Within r2SCAN+SOC, Cr5Pt [Cmmm] (remark: doubtful) is found to have a N(E) within ~0.2 eV of EF of 0.421 states/eV per atom, a maximum local spin moment of 3.174 μ_B and a maximum absolute m_orb over all atomic sites of 0.041 μ_B.
Within LDA, tetragonal O3RuSr [I4/mcm] (biaxial ε∥ = +0.5%, (110) plane) is found to have a N(E) within ~0.2 eV of EF of 0.682 states/eV per atom, a degree of spin polarisation around EF of -9.44 % and a maximum local spin moment of 0.927 μ_B. In experiments on unstrained O3RuSr (perovskite, Pnma), the ordered moment is 1.4 μB (for Ru, neutron diffraction).
Ge3NiPd2Ti3 [Amm2] was studied in mBEEF, where its N(E) within ~0.2 eV of EF equals 0.484 states/eV per atom.
Within revTPSS, 1T-PdSe2 is found to have a N(E) within ~0.2 eV of EF of 0.398 states/eV per atom and an average band velocity magnitude at EF of 5.446 10⁵ m/s.
Within optB86b-vdW, Ag5Sn [P-62m] (+2% biaxial strain in the (0001) plane, other dimensions held) is found to have a N(E) within ~0.2 eV of EF of 0.335 states/eV per atom.
CuRu7 [Fm-3m] was studied in LDA (remark: doubtful), where its N(E) within ~0.2 eV of EF equals 1.387 states/eV per atom.
Within SCAN, Ru2CuNi [P4mm] is found to have a N(E) within ~0.2 eV of EF of 1.028 states/eV per atom and an average band velocity magnitude at EF of 3.618 10⁵ m/s.
Within LDA, Al3CoSc3Si2 [P-62m] is found to have a N(E) within ~0.2 eV of EF of 0.326 states/eV per atom.